| Crystal | Method | Remark | Energy of the substitutional S above the most stable state of S there [eV] | Energy of the pair of substitutional S and a vacancy on Ru sites above the most stable state of S there [eV] | Energy of the S interstitial or interstitialcy above the most stable state of S there [eV] |
|---|---|---|---|---|---|
| S diffusion in bulk hcp Ru | DFT-PBEsol | the same calculation in r2SCAN missed its lab check | 0.00 | 2.05 | 2.24 |